DFT results

formula & symmetry & case & theory & remark & result \\
\hline
Mo$_{15}$Ta & Pm$\bar{3}$m, no. 221 & +1.5% biaxial strain in the (001) plane, other dimensions held & HSE12 & - & DOS within ~0.4 eV of E$_F$ 0.400 states/eV per atom; mean in-plane stress (negative in compression) 9.719 GPa \\
MoW$_2$NbTe$_8$ & P3m1, no. 156 & - & r²SCAN & - & DOS within ~0.4 eV of E$_F$ 0.296 states/eV per atom \\
NiPt$_5$Fe$_6$ & Immm, no. 71 & - & PBEsol & - & DOS within ~0.4 eV of E$_F$ 0.784 states/eV per atom; spin polarization around the Fermi energy -27.40 %; largest local magnetic moment (spin contribution) 2.855 μ_B \\
GaAl$_3$Hg$_4$Co$_4$Rh$_4$ & P$\bar{4}$3m, no. 215 & - & SCAN+rVV10 & - & DOS within ~0.4 eV of E$_F$ 0.471 states/eV per atom; spin polarization around the Fermi energy -13.91 %; largest local magnetic moment (spin contribution) 1.648 μ_B \\
MnGeSe$_4$ & P2/m, no. 10 & spins alternating (100) planes & rev-vdW-DF2 & - & DOS within ~0.4 eV of E$_F$ 0.443 states/eV per atom; largest local magnetic moment (spin contribution) 2.665 μ_B; energy relative to the FM-initialized state -6.70 meV per Mn atom \\
CuZn$_2$Au$_9$ & Cmmm, no. 65 & - & r²SCAN & - & DOS within ~0.4 eV of E$_F$ 0.278 states/eV per atom \\
Pt$_2$WMoNbSi$_6$ & P1, no. 1 & - & optB88-vdW & doubtful: the average over energy may be far from the value at the Fermi level itself, and can even change the other way & DOS within ~0.4 eV of E$_F$ 0.468 states/eV per atom \\
Ga7N2As3Sb2 & R3m & at 0.5 GPa & PBEsol & - & DOS within ~0.4 eV of E$_F$ 0.160 states/eV per atom \\